{"compound": "Si(111) with an overlayer of Si₃N₄", "system": "N atom (bonded to 3 Si at 1.67 to 1.74 Å; 4.0 Å into the amorphous Si3N4 from the interface) in a stack", "method": "HSE", "remark": "one small model of the interface", "N IAO charge (ground state) [e]": -1.14}
{"compound": "Si₃N₄/Al₀.₂₅Ga₀.₇₅N structure with polar interfaces", "system": "N atom (bonded to 3 Ga at 1.88 Å; 5.6 Å from the defect's centre; 0.8 Å into the Al0.25Ga0.75N from the interface at the N face (000-1) of Al0.25Ga0.75N) at an N vacancy (charge -1; 2.3 Å into the amorphous Si3N4 from the interface at the N face (000-1) of Al0.25Ga0.75N) in a stack", "method": "HSE", "remark": "one small model of the interface; includes a wider rearrangement of the stack; a bond of the stack has broken", "N IAO charge (ground state) [e]": -0.93}
{"compound": "SiO₂/Si₃N₄ interface", "system": "N atom (bonded to 1 H at 1.01 Å and 2 Si at 1.71 to 1.75 Å; 5.1 Å from the defect's centre; 2.9 Å into the amorphous Si3N4 from the interface) at an N vacancy (charge -1; 5.8 Å into the amorphous Si3N4 from the interface) in a stack", "method": "HSE", "remark": "one small model of the interface", "N IAO charge (ground state) [e]": -1.03}
{"compound": "Si₃N₄ on (1-100) GaN", "system": "N atom (bonded to 3 Si at 1.76 to 1.80 Å; 1.8 Å into the amorphous Si3N4 from the interface) in a stack", "method": "HSE", "remark": "one small model of the interface", "N IAO charge (ground state) [e]": -1.11}
{"compound": "HfO2/nitrided SiO2 on Si(001)", "system": "N atom (bonded to 1 Si at 1.70 Å and 2 Hf at 2.04 to 2.05 Å; 0.2 Å into the amorphous SiO2 from the SiO2/HfO2 interface nearest the channel's lower face) in a stack", "method": "HSE", "remark": "one small model of the interface", "N IAO charge (ground state) [e]": -1.01}
{"compound": "amorphous SiO2 on amorphous InGaZnO4 (model 2)", "system": "added N atom (bonded to 1 O at 1.24 Å and 2 Zn at 2.07 to 2.10 Å; 1.3 Å into the amorphous InGaZnO4 from the interface) at N on O's site with added H (charge +4; spin moment 2 μB; 2.6 Å into the amorphous InGaZnO4 from the interface) in a stack", "method": "HSE", "remark": "one small model of the interface; includes a wider rearrangement of the stack", "N IAO charge (ground state) [e]": -0.36}
{"compound": "SiO₂/GaN structure with polar interfaces", "system": "N atom (bonded to 4 Ga at 1.94 to 2.05 Å; 2.0 Å from the defect's centre; 1.2 Å into the GaN from the interface at the Ga face (0001) of GaN) at a Ga dangling bond (backed by three N) (charge 0; spin moment 1 μB; 0.6 Å into the GaN from the interface at the Ga face (0001) of GaN) in a stack", "method": "HSE", "remark": "one small model of the interface", "N IAO charge (ground state) [e]": -0.82}
{"compound": "a-Al₂O₃/a-Si₃N₄ stack", "system": "N atom (bonded to 3 Si at 1.69 to 1.71 Å; 1.2 Å into the amorphous Si3N4 from the interface) in a stack", "method": "HSE", "remark": "one small model of the interface", "N IAO charge (ground state) [e]": -1.12}